Simulation summary

first intermediate in the aqueous oxidation of the Ge-Si bond of Ge(OSiH3)2(SiH3)-SiH3 (a cluster model of SiGe under its native oxide) by H2O2, 3 further explicit waters, etchant at 1 mol/L, multistep oxidation; at this point: with the bond whole
functional: B3LYP-D4/C-PCM
Ge–Si(leaving group) distance: 2.421 Å

adsorbed CH3CH2O on Ir(111) (cyclopentadienyl precoverage 1.9 nm⁻²), slab cell with a surface area of 1.61 nm²
functional: r2SCAN+rVV10//rev-vdW-DF2
remark: the same calculation in rev-vdW-DF2 missed its lab check on clean surfaces; the layer has a lower arrangement that the search missed; the clean surface's cell may differ in width
adsorption energy relative to that on the clean surface (positive = destabilized): 0.11 eV

o-HfO2 [Pca2_1, No. 29], C_O center, O site with Hf coordination number 4 and average bond distance 2.18 Å, supercell moment 1 μB for charge +3, 0 μB for charge +2
functional: r2SCAN meta-GGA
remark: it has rearranged away from the named sites; this method missed its lab check
transition level ε(+3/+2) measured from the VBM: 2.15 eV
transition level ε(+3/+2) measured down from the CBM: 2.79 eV

Cd_In-substituted γ-InSe (R3m) at an Cd fraction of 3.12% on the In site, 5.3×10²⁰ cm⁻³, bulk, neutral dopants in a periodic supercell, site with 3 Se and 1 In neighbors below the layer midplane (along z), pristine r2SCAN+rVV10 lattice constants, 3m site symmetry, SOC neglected
functional: r2SCAN on r2SCAN+rVV10 geometries
remark: the same calculation in HSE06 missed its lab check; another form is close in energy, and other methods may prefer it
calculated Δ(EC − EV) of the pristine host with the same density p of jellium-compensated holes: 0.017 eV
optical gap widening in a charged cell of the undoped host with as many holes and a uniform negative background: 0.627 eV
m*_opt (undoped host + jellium, same hole concentration): 0.551 m₀
unscreened intraband plasma energy ħω_p of the undoped host cell charged with an equal number of holes in jellium: 1.15 eV

α-cristobalite SiO2(101) with 4.9 single silanols per nm², band of the Si-O stretch of O bonded to Hf and Si (mixed with the Hf-O stretch of O bonded to Hf and Si; one mode per cell) at the reacting site after the step O-HfCl3* + H2 → O-HfHCl2* + HCl (earlier: HfCl4 binds at O-H and loses Cl as HCl), 1.6 nm² cell
functional: DFT (PBEsol)
remark: not checked against measurements; the product may have lower forms; rough, from few k-points
IR band intensity per simulation cell (sum over both field directions parallel to the surface): 310 km/mol

hydroxylated α-Al2O3(0001), with 5.1 terminal OH and 5.1 bridging OH per nm², surface O atom (bonded to 2 H and Al; donating an H bond to O; 0.3 Å below the adsorbate-free surface's top heavy atom) beside intact adsorbed pyridine, coverage 0.73 per nm²
functional: HSE06 ΔSCF on r2SCAN+rVV10 geometries
remark: a bond of the surface opens
BE(O 1s) relative to E_vac of the surface prior to adsorption (single-line experimental calibration): 539.36 eV
binding energy offset of the oxygen 1s photoemission peak from the substrate's own peak: 2.87 eV

the reaction chd* → cyclo[CH2CHCHCHCHCH]* + H* on Mo(110) precovered with 1.7 PhEt per nm², 1.75 nm² cell, PhEt: ethylbenzene, chd: 1,3-cyclohexadiene
functional: optB88-vdW//rev-vdW-DF2
remark: the same calculation in rev-vdW-DF2 missed its lab check on clean surfaces' barriers; the layer rearranges into a higher form than its reference, and a lower one may exist; the search may have missed a lower arrangement of the layer; the clean surface's cell may differ in width
change in apparent activation energy relative to the clean surface, both measured from the gas phase: 0.38 eV

hexagonal wurtzite Al0.67Sc0.33N(0001) slab between the Rh-terminated (001) surfaces of two RhAl electrodes shorted together, 8 cation planes thick, ordered alloy with zigzag chains of the rarer cation, CsCl-type RhAl strained to fit the film, abrupt single-domain model, polarized from bottom to top, with one N moved from the film's outermost layer into the electrode at the top interface, one per 83 Å², neutral cell, planes counted from the interface that the polarization points away from
functional: r2SCAN+rVV10
remark: not checked against measurements; the electrode is strained by up to 5.3%
out-of-plane polar cation–anion displacement δz in cation plane 1: 0.44 Å
out-of-plane polar cation–anion displacement δz in cation plane 2: 0.47 Å
out-of-plane polar cation–anion displacement δz in cation plane 3: 0.47 Å
out-of-plane polar cation–anion displacement δz in cation plane 4: 0.47 Å
out-of-plane polar cation–anion displacement δz in cation plane 5: 0.47 Å
out-of-plane polar cation–anion displacement δz in cation plane 6: 0.47 Å

ScAl [Pm-3m, No. 221], randomly distributed substitutional Sc on Al sites, 12% of Al sites or 6.1 defects per 100 total sites, initial magnetic moments parallel
functional: DFT (PBEsol)
remark: relaxed without spin
rms displacement u_rms of atoms from their lattice sites: 0.12 Å
maximum principal strain relative to the perfect crystal at equal volume, in any cell, ±2 percentage points: 0.7 %

gaseous IrO(Me-amd)(CO), Me-amd: N,N'-dimethylacetamidinate
functional: PBE0-D3(BJ)//ωB97X-D3(BJ)
remark: the singlet is spin-contaminated, so the true gap may be twice this; strong spin-orbit coupling is left out
singlet–triplet gap (ES − ET): 24.2 kJ/mol

slab model of the orthorhombic Pca21 ZrO2 (001) surface (free-standing, 6 cation layers), c-axis polarization, (1×2) surface cell, passivated with 2 OH⁻ at the positive polar face and 2 H⁺ at the negative polar face, 1 La on Zr sites plus 1 H interstitials in a 53 Å² cell, dopants in the top cation layer at the negative polar face
functional: r2SCAN on r2SCAN+rVV10 geometries
remark: the same calculation in r2SCAN+rVV10 missed its lab check; includes a rearrangement of a face with the dopants in the middle
seg. energy w.r.t. mid-film (negative means favorable): -1.873 eV per La

SiHCl2 adsorbed on Si-terminated tetragonal WSi2(112) precovered with 4.0 N(CH3)2 per nm², 1.24 nm² cell
functional: RPBE//rev-vdW-DF2
remark: the same calculation in rev-vdW-DF2 missed its lab check on clean surfaces; an adsorbed state may be short-lived
adsorption energy relative to that on the clean surface (positive = destabilized): 1.47 eV

bilayer of α-In2Se3-type In2S3 (fourfold side down) sliding from AbBcA BaAcB to AbBcA CbBaC stacking, stacking listed bottom to top, anions in uppercase
functional: rev-vdW-DF2
remark: not checked against measurements; rough, as the gap is nearly or fully closed; a layer's own planes slip at some shifts, so it may keep its form only by symmetry
peak interlayer shear stress (out of AbBcA BaAcB stacking): 344 MPa

amorphous In-Ga-Zn oxide (In:Ga:Zn = 4:1:1), O atom (bonded to 3 In and 1 Zn at 1.93 to 2.29 Å), defect-free, quenched sample 6
functional: HSE06 on r2SCAN geometries
remark: such values missed their lab check; a learned potential made the glass
¹⁷O C_Q: -2.35 MHz

amorphous oxide with a metal composition of In:Ga:Zn = 2:3:1, O atom (bonded to 1 In, 1 Ga and 2 Zn; 3.72 Å from the defect) at an O vacancy holding one H (charge -1; as H on metal; the missing O was bonded to 1 In, 2 Ga and 1 Zn; nearest metals Ga at 1.6 Å, Ga at 1.8 Å, Zn at 2.5 Å, In at 2.8 Å and Ga at 3.3 Å)
functional: r2SCAN meta-GGA
remark: such values missed their lab check; a learned potential made the glass; metals trap two of the electrons, and in HSE06 such forms are almost never as stable as charge +1
¹⁷O C_Q: -1.15 MHz
asymmetry parameter of the nuclear quadrupole interaction: 0.41

amorphous oxide with a metal composition of In:Ga:Zn = 2:1:3, Zn atom (bonded to 4 O; 3.90 Å from the defect) at interstitial H (charge -1; as H on metal; nearest metals Ga at 1.6 Å, In at 1.9 Å, Zn at 2.7 Å, Zn at 3.0 Å and Ga at 3.2 Å)
functional: r2SCAN meta-GGA
remark: not checked against measurements; a learned potential made the glass; usually not the lowest form at this charge; without the cell's charged background, about 0.2 eV higher per unit of positive charge; with the core hole its sign may differ
initial-state ΔBE(Zn 1s) vs. the Zn mean in the defect-free film: -0.20 eV
initial-state chemical shift of the Zn 1s XPS binding energy from the same atom's defect-free value: -0.08 eV